Cr₂O₅Si (I4₁/amd, #141), temperature: 600, mass of: Cr, mass: 27.0 by Boltzmann equation in the hybrid HSE06, with Cr's mass set to 27 => mean width of the phonons, as a share of their frequency, at 600 K by the Boltzmann equation in HSE06, with one element's mass changed 1.84 %, share of the lattice thermal conductivity that is tunnelling between modes at 600 K by the Boltzmann equation in HSE06, with one element's mass changed 7.42 %, share of the heat-carrying phonons' scattering that is by four-phonon collisions at 600 K by the Boltzmann equation in HSE06, with one element's mass changed 9.9 %, free path beyond which half of the heat is carried at 600 K by the Boltzmann equation in HSE06, with one element's mass changed 21.4 nm